First-principles data

Q: What does r2SCAN give for a Zn atom (neighbours O at 1.96, 1.98, 2.12 and 2.23 Å; H at 1.81 Å; nearest metal Zn at 2.68 Å; 1.81 Å from the defect) at an O vacancy with one H 4.2 Å away (charge -1; as H on metal; the missing O was bonded to 2 In and 2 Zn; the metals nearest to the vacant site are In at 1.6 Å, Zn at 2.0 Å, Zn at 2.5 Å, In at 3.1 Å and Zn at 3.3 Å) in amorphous In-Zn oxide (In:Zn = 1:2) (remark: not checked against measurements; a learned potential made the glass; it may ionize in a larger cell; metals trap two of the electrons, and in HSE06 such forms are almost never as stable as charge +1; without the cell's charged background, about 0.2 eV higher per unit of positive charge; with the core hole its sign may differ)?
A: The initial-state Zn 1s binding-energy shift (relative to its element's mean in the defect-free film) is 0.12 eV and the initial-state Zn 1s binding-energy shift (relative to the same atom without the defect) is 0.35 eV.